Simulation summary

an extra In atom in amorphous SiO2, charge 0, mean over cells' lowest sites / r²SCAN+rVV10 on r²SCAN geometries (remark: not checked against measurements; a learned potential made the glass) / solution energy (against bulk In) 2.02 eV / solution energy (against a free In atom) -0.63 eV
organosilicate glass (SiCOH) with CH2 as a quarter of its bridges (modelled as Si32C16O48H32), one triplet O2 molecule, at one cell's lowest site, centred 2.69 Å from the nearest atom of the undisturbed glass, closest contact O to H 2.76 Å / rev-vdW-DF2 on r²SCAN+rVV10 geometries (remark: not checked against measurements; the glass is a bond-switching model; the search can miss sites where the gas takes an electron or reacts) / solution energy (from the free gas, negative if bound) -0.22 eV
an extra Co atom in amorphous SiOCN with 11% H, charge +1, Fermi level at mid-gap, mean over cells' lowest sites / DD-PBE0 on r²SCAN geometries (remark: not checked against measurements; the glass is a bond-switching model; this method may prefer other sites) / solution energy (against a free Co atom) -1.31 eV
TaSi2 [No. 180], Co replacing Ta, rich limits set by the pure elements or spontaneous vacancies, ignoring other compounds / r2SCAN (remark: not checked against measurements) / solution energy (Ta-rich, Co from bulk Co) 2.34 eV / solution energy (Si-rich, Co from bulk Co) 0.96 eV
amorphous SiOCN with 11% H (modelled as Si40O40N18C10H14), one CO molecule, at one cell's lowest site, centred 3.03 Å from the nearest atom of the undisturbed glass, closest contact O to H 2.67 Å / r²SCAN on r²SCAN+rVV10 geometries (remark: not checked against measurements; the glass is a bond-switching model; for the intact gas, which may also react with the glass) / solution energy (from the free gas, negative if bound) -0.12 eV
an extra Ru atom in amorphous Cu50Zr50, relaxed from the largest voids, mean over sites / r2SCAN (remark: not checked against measurements; a learned potential made the glass) / solution energy (against bulk Ru) -0.57 eV
Al3Sc [No. 221], W replacing Al, rich limits set by the pure elements or spontaneous vacancies, ignoring other compounds / r2SCAN (remark: not checked against measurements) / solution energy (Al-rich, W from bulk W) 1.32 eV / solution energy (Sc-rich, W from bulk W) 0.67 eV
OsAl [No. 221], Cl interstitial, most stable site, Cl next to 2 Al and 4 Os, Cl taken from HCl with release of H2 / r²SCAN+rVV10 on rescaled r²SCAN geometries (remark: not checked against measurements) / solution energy (without zero-point energy) 6.78 eV / solution energy (with zero-point energy from r2SCAN) 6.80 eV
a-SiOC (9 at.% C, H-free, Si42C10O64 supercell), one N2 molecule, at one cell's lowest site, centred 3.22 Å from the nearest atom of the undisturbed glass, closest contact N to O 3.04 Å / r²SCAN+rVV10 (remark: not checked against measurements; the glass is a bond-switching model; for the intact gas, which may also react with the glass) / solution energy (from the free gas, negative if bound) -0.29 eV / zero-point correction to the solution energy 0.02 eV
Cu [No. 225], vacancy-trapped hydrogen, H next to 5 Cu, including the vacancy's formation, H taken from H2 gas / RPBE on rescaled r²SCAN geometries (remark: not checked against measurements) / solution energy (without zero-point energy) 1.31 eV / solution energy (with zero-point energy from r2SCAN) 1.32 eV
porous low-k organosilicate glass (SiCOH) with two methyl groups per three Si atoms (simulated as Si27C18O45H54), one H2O molecule, at one cell's lowest site, centred 2.34 Å from the nearest atom of the undisturbed glass, closest contact H to O 1.99 Å / r²SCAN on r²SCAN+rVV10 geometries (remark: not checked against measurements; the glass is a bond-switching model) / solution energy (from the free gas, negative if bound) -0.38 eV
MoSi2 [No. 139], Cu replacing Si, rich limits set by the pure elements or spontaneous vacancies, ignoring other compounds / r2SCAN (remark: not checked against measurements; may not be converged with the cell's size) / solution energy (Mo-rich, Cu from bulk Cu) 0.73 eV / solution energy (Si-rich, Cu from bulk Cu) 1.44 eV
glassy Si2N2O, one N2 molecule, at one cell's lowest site, centred 2.48 Å from the nearest atom of the undisturbed glass, closest contact N to O 2.48 Å / PBE0-D3(BJ) on r²SCAN+rVV10 geometries (remark: not checked against measurements; a learned potential made the glass; for the intact gas, which may also react with the glass) / solution energy (from the free gas, negative if bound) 0.58 eV
potassium interstitial in amorphous LaAlO3, charge +1, Fermi level at mid-gap, mean over cells' lowest sites / PBEsol on r²SCAN geometries (remark: not checked against measurements; a learned potential made the glass) / solution energy (against bulk K) -0.89 eV / solution energy (against a free K atom) -1.81 eV
NiAl [Pm-3m], F trapped at a vacancy of Ni, F next to 2 Al, including the vacancy's formation, F taken from HF with release of H2, removed Ni referred to the pure element / r²SCAN+rVV10 on rescaled r²SCAN geometries (remark: not checked against measurements) / solution energy (without zero-point energy) 1.99 eV / solution energy (with zero-point energy from r2SCAN) 1.91 eV
isolated Li atom dissolved interstitially in a-C:H (H atomic fraction 36%), charge 0, mean over cells' lowest sites / r²SCAN+rVV10 on r²SCAN geometries (remark: not checked against measurements; the glass is a bond-switching model; charge or spin leaves the guest in some cells) / solution energy (against bulk Li) -0.22 eV / solution energy (against a free Li atom) -1.84 eV
single added Al atom in borophosphosilicate glass of composition B:P:Si = 3:2:14, charge 0, mean over cells' lowest sites / DD-PBE0 on r²SCAN geometries (remark: not checked against measurements; the glass is a bond-switching model) / solution energy (against a free Al atom) -4.51 eV
CuAl2 [No. 140], Li replacing Al / r2SCAN (remark: not checked against measurements) / solution energy (against bulk Li and bulk Al) 0.04 eV
TiSi2 [No. 70], Mo replacing Si, rich limits set by the pure elements or spontaneous vacancies, ignoring other compounds / optB86b-vdW on r²SCAN geometries (remark: not checked against measurements) / solution energy (Ti-rich, Mo from bulk Mo) 0.84 eV / solution energy (Si-rich, Mo from bulk Mo) 1.67 eV
an extra W atom in amorphous Ir45Ta55, relaxed from the largest voids, mean over sites / RPBE on r²SCAN geometries (remark: not checked against measurements; a learned potential made the glass) / solution energy (against bulk W) 0.70 eV / solution energy at the easiest hop's saddle (against bulk W) 2.21 eV
indium interstitial in amorphous InGaZnO4, charge +3, Fermi level at mid-gap, mean over cells' lowest sites / r2SCAN (remark: not checked against measurements; a learned potential made the glass) / solution energy (against bulk In) -2.68 eV / solution energy (against a free In atom) -5.08 eV
hydrogenated amorphous silicon carbon nitride (SiCN:H) with 39 at.% H (model composition Si36N22C28H54), one N2 molecule, at one cell's lowest site, centred 2.75 Å from the nearest atom of the undisturbed glass, closest contact N to H 2.67 Å / rev-vdW-DF2 on r²SCAN+rVV10 geometries (remark: not checked against measurements; the glass is a bond-switching model) / solution energy (from the free gas, negative if bound) -0.26 eV
Pd [No. 225], H interstitial, most stable site with zero-point energy, H next to 6 Pd, H taken from H2 gas / r2SCAN (remark: run without spin, though r2SCAN would give the crystal moments) / solution energy (with zero-point energy) -0.17 eV
an extra La atom in amorphous SiO2, charge 0, mean over cells' lowest sites / r²SCAN+rVV10 on r²SCAN geometries (remark: not checked against measurements; a learned potential made the glass) / solution energy (against bulk La) -0.12 eV / solution energy (against a free La atom) -4.33 eV
TiN [No. 225], I at a vacancy trap on the N sublattice, I next to 6 Ti and 12 N, including the vacancy's formation, I taken from HI with release of H2, removed N referred to the pure element / RPBE on rescaled r²SCAN geometries (remark: not checked against measurements; the small cell strains the trapped impurity, raising its energy) / solution energy (without zero-point energy) 10.46 eV / solution energy (with zero-point energy from r2SCAN) 10.50 eV
extra Mg atom in OSG (SiCOH) with a CH3:Si ratio of 1:3, charge +2, Fermi level at mid-gap, mean over cells' lowest sites / r2SCAN (remark: not checked against measurements; the glass is a bond-switching model) / solution energy (against bulk Mg) 0.48 eV / solution energy (against a free Mg atom) -1.23 eV
RhSi [No. 62], N interstitial, most stable site, N next to 3 Si and 1 Rh, N taken from NH3 with release of H2 / PBEsol on rescaled r²SCAN geometries (remark: not checked against measurements) / solution energy (without zero-point energy) 3.19 eV / solution energy (with zero-point energy from r2SCAN) 2.80 eV
NiSi [No. 62], Cl at a vacancy trap on the Ni sublattice, Cl next to 5 Ni and 1 Si, one Si atom moved from its own site to a site of Ni, including the vacancy's formation, Cl taken from Cl2 gas, removed Ni referred to the pure element / PBEsol on rescaled r²SCAN geometries (remark: not checked against measurements) / solution energy (without zero-point energy) 4.59 eV / solution energy (with zero-point energy from r2SCAN) 4.62 eV
amorphous HfO2, one N2 molecule, at one cell's lowest site, centred 2.47 Å from the nearest atom of the undisturbed glass, closest contact N to O 2.50 Å / r²SCAN on r²SCAN+rVV10 geometries (remark: not checked against measurements; a learned potential made the glass; for the intact gas, which may also react with the glass) / solution energy (from the free gas, negative if bound) 0.88 eV
an extra Mo atom in amorphous GeSe2, charge 0, mean over cells' lowest sites / PBEsol on r²SCAN geometries (remark: not checked against measurements; a learned potential made the glass; the guest binds to a flaw of the glass in some cells; the glass settled further in some cells) / solution energy (against bulk Mo) -0.16 eV / solution energy (against a free Mo atom) -7.28 eV
Nb2N [P-31m], Cu on N's site, the lowest of the inequivalent sites, rich limits set by the pure elements or spontaneous vacancies, ignoring other compounds / PBEsol on r²SCAN geometries (remark: not checked against measurements) / solution energy (Nb-rich, Cu from bulk Cu) 3.16 eV / solution energy (N-rich, Cu from bulk Cu) 6.38 eV
TiAl3 [I4/mmm], interstitial O, most stable site, O taken from H2O with release of H2 / PBEsol on rescaled r²SCAN geometries (remark: not checked against measurements) / solution energy (without zero-point energy) 0.32 eV / solution energy (with zero-point energy from r2SCAN) 0.09 eV